Simulation summary

[r²SCAN+rVV10] La₄SiSbN (Cmcm): average Bader charge of La = 1.41 e, average Bader charge of Si = -2.04 e, average Bader charge of Sb = -1.84 e, average Bader charge of N = -1.77 e
[r²SCAN] Tl₂Cu₂HfS₄ (C2/m): electron effective mass along [010] = 0.33 m₀, electron mass 10° off the c-axis = 0.57 m₀, electron effective mass at 10° from the normal to the bc plane = 0.72 m₀
[r²SCAN] GeSiO4 (I-4): mean atomic volume = 15.3 Å^3/atom
[r²SCAN] Mg₈AgAl₂ (Immm): mean Bader atomic volume of magnesium = 8.5 Å³, mean Bader atomic volume of silver = 53.5 Å³, mean Bader atomic volume of aluminum = 53.4 Å³
[r²SCAN] Ba₂Cu₂SeSF₂ (P4mm): shear modulus μ = 27.8 GPa, Young's modulus of elasticity = 72.7 GPa, transverse contraction ratio = 0.31, theoretical density = 5.80 g/cc, inverse volume compressibility = 63.1 GPa, universal elastic anisotropy (AU) = 0.40
[r²SCAN shifted to the HSE06 gap] NaHg₂GaF₈ (P2/m): RI (long-wavelength limit) = 1.56, high-frequency dielectric constant ε∞ = 2.43, optical constant n at 589 nm = 1.58, zero-frequency electronic birefringence Δn(0) = 0.037, Δn(589 nm) = 0.040, V-number = 43
[r²SCAN+U] PbCuIrO₅ (C2/m): theoretical band gap = 0.00 eV
[r²SCAN+rVV10] KCa₂NpBr₈ (P2/m): Ca–Br nearest-neighbor distance = 2.84 Å, Np–Br nearest-neighbor distance = 2.87 Å, K–Br nearest-neighbor distance = 3.12 Å
[r²SCAN+rVV10] Hf₂CBi₂ (R3̄m): width of the hyperbolic frequency range = 0.35 eV, avg. Im ε_inter for λ from 800 to 2500 nm = 18
[r²SCAN+U] Ba₃CuRu₂O₉ (C2/m): ΔEf = -2.07 eV/atom
[r²SCAN] Zr₆Ge₂B (P6̄2m): L* value = 78, CIELAB a* = 1, CIELAB b* (+ yellow, − blue) = 17, C*ab = 17
[r²SCAN] Sr2La2MgRuO8 (P-1): Pugh ratio (K/G) = 1.81, longitudinal acoustic velocity = 6.14 km/s, S-wave velocity VS = 3.46 km/s, Debye-averaged speed of sound = 3.85 km/s, Debye temperature = 479 K, κph,min = 1.3 W m-1 K-1
[r²SCAN] Hf₄Ni₃Pd (Pmm2): real part of the dielectric constant at a wavelength of 633 nm = -0.04, optical dielectric constant (imaginary part, 633 nm) = 18
[r²SCAN] Ba2Au6GeSb (C2/m): small-sphere absorption in water over the 400–700 nm range = 24 μm²/μm³, small-sphere absorption in water over the 700–1350 nm range = 5.1 μm²/μm³
[r²SCAN+rVV10] C14H12N2S4 (P21/c): mean Bader atomic volume of carbon = 10.4 Å³, mean Bader atomic volume of hydrogen = 6.3 Å³, mean Bader atomic volume of nitrogen = 16.4 Å³, mean Bader atomic volume of sulfur = 24.2 Å³
[r²SCAN] SrZnAl₃ (I4̄m2): L* value = 80, CIELAB a* = 3, CIELAB b* (+ yellow, − blue) = -4, C*ab = 5